DFT results

When oxygen displaced off-center from the tantalum lattice site in tantalum silicide (TaSi2) in P6222 is calculated with PBEsol + defect scattering theory (remark: not checked against measurements), the average residual resistivity per at.% over crystal directions, dilute limit is 74.6 μΩ cm per at.%.
We ran r²SCAN + defect scattering theory on Mo on Al's site in Al8Mo3 in C2/m (the 4i Al site whose nearest neighbor is Mo at 2.55 Å, cell with β = 101°) (remark: not checked against measurements; only the initial slope, as a whole at.% may add far less; may not be converged with the cell's size) and found that its average residual resistivity per at.% over crystal directions, dilute limit is 4930 μΩ cm per at.%, its a-axis residual resistivity per atomic percent in the dilute limit is 3200 μΩ cm per at.%, its dρ_0,b/dc (c → 0) is 9000 μΩ cm per at.% and its residual resistivity increase per at.% of defects along [001], dilute limit is 2850 μΩ cm per at.%.
We ran RPBE + defect scattering theory on Mg on Si's site in CoSi2 in Fm-3m (remark: not checked against measurements) and found that its residual resistivity per atomic percent in the dilute limit is 7.19 μΩ cm per at.%.
When a ruthenium dopant on an aluminum site in Cu-Al compound CuAl2 in I4/mcm is calculated with PBEsol + defect scattering theory (remark: not checked against measurements), the average residual resistivity per at.% over crystal directions, dilute limit is 16.1 μΩ cm per at.%.
When interstitial O in RhAl in Pm-3m is calculated with PBEsol + defect scattering theory (remark: not checked against measurements), the residual resistivity per atomic percent in the dilute limit is 11.7 μΩ cm per at.%.
We ran r²SCAN + defect scattering theory on interstitial N in Mo3Al in Pm-3n (remark: not checked against measurements) and found that its residual resistivity per atomic percent in the dilute limit is 37.6 μΩ cm per at.%.
When Ta on Mo's site in MoSi2 in I4/mmm is calculated with PBEsol + defect scattering theory (remark: not checked against measurements; only the initial slope, as a whole at.% may add far less; may not be converged with the cell's size), the average residual resistivity per at.% over crystal directions, dilute limit is 23.4 μΩ cm per at.%.
We ran PBEsol + defect scattering theory on a phosphorus dopant on an aluminum site in Ru-Al compound RuAl in Pm-3m (remark: not checked against measurements) and found that its residual resistivity per atomic percent in the dilute limit is 1.69 μΩ cm per at.%.
We ran r²SCAN + defect scattering theory on a rhodium-on-silicon antisite in rhodium silicide (RhSi) in P213 (remark: not checked against measurements; only the initial slope, as a whole at.% may add far less) and found that its residual resistivity per atomic percent in the dilute limit is 665 μΩ cm per at.%.
We ran PBEsol + defect scattering theory on a substitutional antimony dopant in Ag in Fm-3m and found that its residual resistivity per atomic percent in the dilute limit is 6.71 μΩ cm per at.%.
We ran LAK + defect scattering theory on a substitutional iodine dopant in Ru in P63/mmc and found that its average residual resistivity per at.% over crystal directions, dilute limit is 9.83 μΩ cm per at.%.
When an oxygen interstitial in tungsten silicide (W5Si3) in I4/mcm is calculated with PBEsol + defect scattering theory (remark: not checked against measurements; spin-orbit coupling would change it), the average residual resistivity per at.% over crystal directions, dilute limit is 25.0 μΩ cm per at.%.